A dilute Al solute in Cr2N (P-31m) was studied in r2SCAN meta-GGA (remark: it replaces Cr; with a chemical potential of 0.0 eV for the replaced atom), where its heat of solution from its element equals 0.11 eV.